First-principles data

Crystal; Symmetry; Theory; V/N [A^3/atom]
InMnCuSe3; Cm; r²SCAN+rVV10; 24.3